Calculated properties

We ran r²SCAN on Mg2PtO4 (Cmmm) and found that its net magnetic moment μ is 0.00 μB/atom. When Rb2CuHS2 (P21/m) is calculated with HSE, the calculated minimum direct energy gap is 2.75 eV. We ran r²SCAN on MgScRhO4 (Imma) and found that its crystallographic density D_x is 4.92 g/cc, its decomposition energy (negative if stable) is 9 meV atom⁻¹ and its cohesion energy is 5.76 eV per atom. When the (10-1) surface of BiHg4S2Cl5 (P21) is calculated with r²SCAN+rVV10, the semilocal EA is 3.98 eV and the IE (semilocal DFT) is 6.78 eV. We ran the learned potential PET-MAD (on structures that it relaxed and DFT didn't) on KNa5O3 (P4/nmm) (ion: Na, by: vacancy) and found that its Na vacancy migration barrier from a machine-learned potential is 0.22 eV. We ran r²SCAN on the (103) surface of YNi2Si2 (I4/mmm) (spin polarization neglected) and found that its workfunction is 4.14 eV. When KYb3Si5 (Cmcm) (spin polarization neglected) is calculated with r²SCAN+rVV10, the crystallographic density D_x is 5.82 g/cc, the cohesion energy is 4.06 eV per atom and the total density of states (TDOS) at E_F is 0.591 per eV per atom. When Sr2Th8Co5Ni3 (Pmm2) (spin polarization neglected) is calculated with r²SCAN+rVV10, the cell volume per atom is 23.7 Å^3/atom. We ran the free ion's multiplets on Gd2CBr (R-3m) and found that its μ_eff (free f ion, 300 K) is 7.9 μ_B. We ran r²SCAN on Li2Cr2CO2 (R-3m) and found that its largest local moment is 2.37 μ_B, its saturation magnetisation μ_0M_s is 0.00 T and its energy of the lowest non-ferromagnetic order relative to the ferromagnetic state is -361 meV per magnetic atom. We ran learned potential, on a structure that it relaxed and DFT didn't on the (10-10) surface of ScNi4Cu (P-6m2) and found that its ΔE_N* (MLFF energy and relaxation, not DFT-relaxed) is -1.32 eV. When the (110) surface of Th3Rh2B2C3 (I4/mmm) is calculated with r²SCAN, the surface energy is 1.50 J/m².